{"compound": "Ga4TeSe3", "space_group": "P63mc", "method": "r2SCAN+rVV10", "heat of formation [eV per atom]": -0.59}
{"compound": "AlSc₃₂Sb₃₁", "space_group": "Im-3m, #229", "method": "r²SCAN", "heat of formation [eV per atom]": -0.66}
{"compound": "CrBa₂O₄", "space_group": "P2₁/c, #14", "method": "HSE", "heat of formation [eV per atom]": -2.58}
{"compound": "Mg3PaN4", "space_group": "P2/c", "method": "r²SCAN", "bulk elastic modulus [GPa]": 143}
{"compound": "wurtzite magnesium selenide", "method": "r²SCAN", "density [g/cm3]": 3.27, "energy relative to competing phases [meV per atom]": -730, "cohesive energy [eV per atom]": 3.60, "measured": "MgSe (phase not stated): cohesive energy = 662 kJ/mol (heats of formation); MgSe (rock salt, Fm-3m): density = 4.21 g/cm³"}
{"compound": "Ga₃CdSr", "space_group": "I-4m2, #119", "method": "r²SCAN", "net spin moment [Bohr magnetons per atom]": 0.00}
{"compound": "MnRb₃Br₅", "space_group": "I4/mcm, #140", "system": "(112) face", "method": "r²SCAN", "specific surface energy [J/m²]": 0.18}
{"compound": "OsNb₂B₂", "space_group": "P4/mnc, #128", "system": "(101) face", "method": "RPBE", "RPBE ΔE_ads(*O) [eV]": -1.48}